Computed values

formula; symmetry; system; method; remark; result
Mo1 Si6 W2; #21; -; DFT (PBEsol); -; enthalpy of formation -0.45 eV atom⁻¹
Ba1 O2 Sr1(11-20) surface; #166; 7.6 Å slab; vdW-DF-cx; doubtful; computed direct band gap 2.189 eV
Al2CS; R-3m; (11-20) surface, 6.4 Å film; DFT (PBEsol); -; electron affinity 4.30 eV
IrNiGe2; Pmn21; (100) surface, 3.6 Å film; DFT (PBE); -; WF 4.66 eV